{"compound": "m-hafnia", "system": "Sr_{Hf}–N_{O} center, charge +3, at a 3-fold site of O, C1 symmetry, local vibrational mode: the 2nd highest of 2, mainly a stretch of O-N", "method": "r²SCAN", "mode kinetic energy fraction on the defect N": 0.59, "normalized kinetic energy distribution (KED) weight in the mode for a neighboring O atom 1.28 Å away from the defect's N": 0.38, "normalized kinetic energy distribution (KED) weight in the mode for a neighboring O atom 1.25 Å away from the defect's N": 0.02}
{"compound": "diamond cubic silicon", "system": "Be_{Si} center, charge -1, C3v but nearly Td symmetry, local vibrational mode: the highest of 2, mainly a stretch of Si-Be, degenerate", "method": "r²SCAN", "mode kinetic energy fraction on the defect Be": 0.78, "squared amplitude of the normalized mass-weighted eigenvector on a Si atom 2.20 Å from the defect Be": 0.15, "fraction of the mode's kinetic energy on a Si atom 2.22 Å from the defect's Be atom (larger fraction of 2 such atoms)": 0.02, "mode KE fraction on one Si at 2.22 Å from defect Be (lower of 2 values)": 0.02, "displacement angle θ relative to ⟨111⟩ (defect Be) [°]": 13}
{"compound": "α-quartz silica", "space_group": "P3₂21, No. 154", "system": "Cuᵢ–C_{Si} center, charge +1, C2 symmetry, local vibrational mode: the 2nd highest of 4, in a phonon gap", "method": "r²SCAN", "remark": "the structure may be metastable in r2SCAN", "mode kinetic energy fraction on the defect C": 0.49, "normalized kinetic energy distribution (KED) weight in the mode for a neighboring O atom 1.43 Å away from the defect's C": 0.14, "normalized kinetic energy distribution (KED) weight in the mode for a neighboring O atom 1.44 Å away from the defect's C": 0.12, "tilt of the defect C atom's oscillation direction away from the c-axis [°]": 88}
{"compound": "4H-silicon carbide", "system": "Oᵢ–Ga_{Si} center, 4H polytype, charge +1, Cs symmetry, local vibrational mode: the 2nd highest of 3, mostly of atoms other than the defect's O", "method": "r²SCAN", "remark": "may lie within the host's longitudinal optical band", "squared amplitude of the normalized mass-weighted eigenvector on a C atom 1.31 Å from the defect O": 0.69, "fraction of the mode's kinetic energy on a nearby Si atom (larger contribution of 2 such atoms)": 0.10, "fractional contribution of a nearby silicon atom to the kinetic energy of the mode (lesser of 2 such contributions)": 0.10}
{"compound": "beta-silicon nitride", "system": "N_{Si} center, charge -1, C1 symmetry, local vibrational mode: the highest of 2 found about its light atoms, mainly a stretch of N-N", "method": "r²SCAN", "remark": "the defect has a further local mode, which wasn't calculated; may lie within the host's longitudinal optical band", "mode kinetic energy fraction on the defect N": 0.34, "fractional contribution to the kinetic energy of the mode from one nitrogen atom located 1.33 Å from the defect nitrogen": 0.29, "tilt of the defect N atom's oscillation direction away from the c-axis [°]": 38}